Task: estimate the HSE06 ΔSCF result for an O atom (bonded to 2 Hf at 1.92 to 1.94 Å with an angle of 154°; 0.6 Å into the monoclinic HfO2 from the interface) in a stack of monoclinic HfO2(001)/amorphous SiO2 stack (remark: atoms' shifts narrowly missed their lab check; one small model of the interface).
Answer: O 1s BE shift vs. the mean BE inside m-HfO2 -0.71 eV

Task: estimate the RPBE on r2SCAN+rVV10 geometries result for a shorted capacitor of polar (Pca21) Hf0.5Zr0.5O2 (001) between Mo(110) electrodes (8 cation planes thick, ordered alloy, bcc Mo strained to fit the film, abrupt single-domain model, polarization counted from cubic fluorite, with 1/2 O removed and 1/2 F added for each outermost cation at its top interface, at the top electrode) (remark: the same calculation in r2SCAN+rVV10 missed its lab check; includes any change in the interface's bonding).
Answer: change in the interfacial barrier EC − EF on ferroelectric switching (P away from minus toward the electrode) 0.03 eV

Task: estimate the r2SCAN+rVV10 result for (Mg, Si)-codoped w-Al0.67Sc0.33N with Mg on 8.33% and Si on 8.33% of cation sites (zero external stress, random alloy modelled by one Al24Sc16Si4Mg4N48 SQS, no domain walls) (remark: this method missed its lab check).
Answer: d33 26.8 pm/V, d31 -9.5 pm/V, d15 -2.6 pm/V and d33,f with in-plane substrate clamping, along c 13.76 pm/V

Q: What does RPBE on rescaled rev-vdW-DF2 geometries give for a single Ag_Si defect in the first atomic layer of Co/Si-terminated CoSi(100) (remark: the same calculation in rev-vdW-DF2 missed its lab check on pure metals; the clean slab may be magnetic)?
A: The substitutional formation energy E_form (Ag supplied by solid silver, Si removed to solid silicon) is 1.71 eV.

Q: What does r2SCAN+rVV10 give for a slab model of the orthorhombic Pca21 HfO2 (001) surface (free-standing, 3 cation layers) (c as the polar axis, uptake of 2 H2O per surface plus transfer of 1 H⁺ from the positive to the negative surface, cell area 26 Å²) (remark: not checked against measurements)?
A: The average M–OH distance for OH bridging 2 metal centers on the P− side is 2.18 angstrom, the mean Bader charge on OH bonded to 2 cations at the negative polar face is -0.68 e, the d_avg(H2O–cation) for 1-coordinate H2O at the negative polar surface is 2.25 angstrom and the ⟨q_Bader⟩ for H2O coordinated by 1 cation on the negative polar face is -0.02 e.

Q: What does r2SCAN+rVV10 give for SiH2Cl2 on a Ge(100)-(2×1) slab whose dimer atoms each carry one Cl (not dissociated, surface concentration 0.78E14 cm-2) (remark: not checked against measurements)?
A: The binding energy to the surface (negative if bound) is -0.25 eV.

Task: estimate the CCSD(T)//ωB97X-D3(BJ) result for Si(CF3)⁻ formation by electron attachment to gas-phase Si(CF3)Cl with loss of a neutral chlorine atom (remark: not checked against measurements).
Answer: 0 K thermochemical limit for the reaction 2.55 eV

Q: What does harmonic transition-state theory on optB88-vdW//rev-vdW-DF2 give for the reaction Ru(chd)* → Ru(cyclo[CH2CHCHCHCHCH])* + H* on Ru(0001) (chd: 1,3-cyclohexadiene) (remark: the same calculation in rev-vdW-DF2 missed its lab check on barriers; the barrier may be too low, as DFT didn't follow the whole path)?
A: The lg(k_fwd/s⁻¹) at 200 °C is 7.8, the lg(k_fwd/s⁻¹) at 300 °C is 8.8, the lg(k_fwd/s⁻¹) at 400 °C is 9.5 and the log10 of the reverse rate constant in s⁻¹ at 300 °C, per site at unit coverages is 5.6.